At the HSE06-D3(BJ)//r2SCAN+rVV10 with a CCSD(T) cluster correction level, the reaction O-AlEt2* + N2H4 → O-AlEt(NHNH2)* + C2H6 (co-reactant's ligand exchange; following O-H* + AlEt3 → O-AlEt2* + C2H6; the grafted Al is bonded to one O and one OH of the surface) on α-cristobalite SiO2(101) at a hydroxyl coverage of 4.9 nm⁻² (one OH per silanol Si) (simulation cell of area 1.63 nm²) (remark: r2SCAN+rVV10 missed its lab check on barriers) shows an activation barrier (from the adsorbed state) of 1.04 eV, a transition-state energy (relative to the separated reactants) of -0.16 eV and a reverse barrier (from the adsorbed products) of 0.67 eV.
According to RPBE//r2SCAN+rVV10, the reaction SiCl3* + H* → SiCl2* + HCl(g) (elimination from an adsorbed fragment; the group's Cl leaves with the other site's H, and its Si atom bonds to that site) at neighbouring atoms of two dimers in one row (Ge-SiCl3 and Ge-H) on otherwise H-passivated Ge(001)-2×1 surface (surface supercell of 2.56 nm²) (remark: not checked against measurements) has an activation barrier of 2.41 eV and a reverse barrier (from the adsorbed products) of 1.02 eV.
At the rev-vdW-DF2//r2SCAN+rVV10 level, the etch step Br2(g) → Br (on a further Si) + Br (on a further Si), with the surface's Si-Si parted, and Si-H formed (the first reaction of Br2 near the Si-Si back bond of (*Si)SiBr3; once the site has reacted with 2 HBr) on (2×1)-reconstructed Si(100) surface with each dimer atom capped by a single H (in-plane cell area of 1.18 nm²) (remark: r2SCAN+rVV10 missed its lab check on barriers; another bond may react more easily) shows an activation barrier (from the adsorbed state) of 0.94 eV, a transition-state energy (relative to the separated reactants) of 0.53 eV, a reverse barrier of 1.28 eV and an overall barrier (largest rise from any state to a later one) of 0.94 eV.